According to PBE+D3(BJ), YBiTe2 (space group P3m1) (+3.6% shear strain between [1-100] and [0001]) has a calculated band gap of 0.0 eV.

According to optB88-vdW, MgSnO2 (space group Pm, no. 6) (at a pressure of 5 GPa) has a calculated band gap of 1.1 eV.